Calculated properties

| Compound | Symmetry | System | Method | Remark | Result |
|---|---|---|---|---|---|
| monoclinic gallium oxide | - | N-vacancy pair (N_O–v_O), at O sites with 4 Ga neighbors (average 2.01 Å) and 3 Ga neighbors (average 1.87 Å), spin moment 1 μB in the 0 charge state and 0 μB in the -1 charge state, with the 0 charge state in a metastable structure | hybrid DFT (HSE06) | one charge is never the lowest (negative U) | mass-weighted displacement ΔQ between the charge states (0/-1) 3.37 amu^½ Å; largest displacement of an atom between the charge states (0/-1) 0.25 Å |
| Mg on Hf's site near the interface of amorphous HfO2 on amorphous SiO2 | - | 0.2 Å into the amorphous SiO2 from interface 2, at a site bonded to 7 O | hybrid DFT (HSE06) | one site in one model; includes a wider rearrangement of the stack; involves a charge at which the stack's own anions bond to each other; not converged with the cell's size; this method missed its lab check; includes rebonding | mass-weighted displacement ΔQ between the charge states (0/-2) 21.5 amu^½ Å |
| bixbyite yttrium oxide | - | missing Y atom, Y sublattice position coordinated by 6 O atoms, mean separation 2.28 Å, total spin magnetization 0 μB (charge state -1), 1 μB (charge state -2), metastable state of the -1 defect | DD-r2SCAN | one charge is never the lowest (negative U); a lower electronic state was found; one charge would lose its carrier to a band | mass-weighted displacement ΔQ between the charge states (-1/-2) 2.60 amu^½ Å; largest displacement of an atom between the charge states (-1/-2) 0.15 Å |
| m-hafnium oxide | - | Sr-Li pair (Sr_Hf–Li_i), total spin moment of 1 μB in the +2 charge state and 0 μB in the +1 charge state | DD-r2SCAN | - | mass-weighted displacement ΔQ between the charge states (+2/+1) 3.41 amu^½ Å; largest displacement of an atom between the charge states (+2/+1) 0.27 Å |
| alpha-Al2O3 | R-3c | Bi on Al's site, net spin 0 μB at charge +2 and 1 μB at charge +1 | HISS | - | mass-weighted displacement ΔQ between the charge states (+2/+1) 2.63 amu^½ Å; largest displacement of an atom between the charge states (+2/+1) 0.16 Å |
| zinc-blende GaAs | F-43m | O on As's site next to a vacancy of As, net spin 1 μB at charge +1 and 0 μB at charge 0, in a metastable form at charge +1 | HISS | one charge is never the lowest (negative U) | mass-weighted displacement ΔQ between the charge states (+1/0) 10.51 amu^½ Å; largest displacement of an atom between the charge states (+1/0) 0.86 Å |
| α-quartz silica | P3_221, trigonal | C-P pair (C_O–P_Si), total spin moment of 0 μB in the +3 charge state and 1 μB in the +2 charge state | HISS | one charge is never the lowest (negative U); the pair isn't bound at some charges; an unsure charge correction | mass-weighted displacement ΔQ between the charge states (+3/+2) 9.48 amu^½ Å; largest displacement of an atom between the charge states (+3/+2) 0.83 Å |
| 4H-silicon carbide | - | P-vacancy pair (P_Si–v_C), h site of Si, k site of C, net magnetization 0 μB in the +3 charge state and 1 μB in the +2 charge state, +2 charge state in a metastable structure | HISS | the pair isn't bound at some charges | mass-weighted displacement ΔQ between the charge states (+3/+2) 2.03 amu^½ Å; largest displacement of an atom between the charge states (+3/+2) 0.22 Å |